formula; system; functional; result
gaseous CF3CHFCF3; name: 1,1,1,2,3,3,3-heptafluoropropane; ωB97X-D3(BJ); "shortest C–F bond length 1.338 Å; length of the longest C–F bond 1.366 Å; bonded C–C distance 1.537 Å; C-H bond distance 1.094 Å"
gaseous (CF3CO)2O⁺; doublet, cation of: trifluoroacetic anhydride; ωB97X-D3(BJ); "shortest C–F bond length 1.311 Å; length of the longest C–F bond 1.322 Å; bonded C–C distance 1.585 Å; shortest C–O bond length 1.206 Å; length of the longest C–O bond 1.354 Å"
gaseous 1-C4F8⁺; doublet, cation of: octafluoro-1-butene; ωB97X-D3(BJ); "shortest C–F bond length 1.260 Å; length of the longest C–F bond 1.341 Å; shortest C–C bond length 1.423 Å; longest C–C bond distance 1.565 Å"
gaseous n-C3F7⁻; singlet, anion of: heptafluoropropyl radical; ωB97X-D3(BJ); "shortest C–F bond length 1.338 Å; length of the longest C–F bond 1.430 Å; shortest C–C bond length 1.524 Å; longest C–C bond distance 1.550 Å"